1. MgZn3STe3 (space group Amm2), -1% strain applied along the [100] axis: TPSSh computed direct band gap 1.254 eV
2. Sc4SnTe3 (space group Pm-3m), using the Sc4GeTe3 cell parameters: r²SCAN bulk modulus B0 82 GPa
3. MgZr3P (space group Pm-3m): PBEsol average volume per atom 23 Å³/atom
4. CS2 (space group P42/mnm), biaxially strained by +0.75% in the (001) plane: vdW-DF average volume per atom 27 Å³/atom
5. Li2GaMnSe4 (space group P2/m), FM: AM05 (remark: doubtful: it includes the strain energy of another functional's geometry) E_form -0.7 eV per atom
6. Hf2BiN (space group R3m): PET-OMAD-S (machine-learned potential) isotropic shear modulus μ (Hill approximation) 45.01 GPa, E_VRH 121.3 GPa, C11 183.8 GPa, C12 86.55 GPa, C13 115.5 GPa, C33 196.8 GPa
7. GeH4 (space group P212121): r²SCAN+rVV10 strong-absorption onset (α = 10 μm⁻¹) 6.796 eV, reflectance at 589 nm 6.720 %, n(589 nm) 1.700, 589 nm extinction coefficient 0.000, n(193 nm) 2.383, 193 nm extinction coefficient 0.034
8. Fe5PtCoNi3 (space group P4mm): PBEsol average volume per atom 11 Å³/atom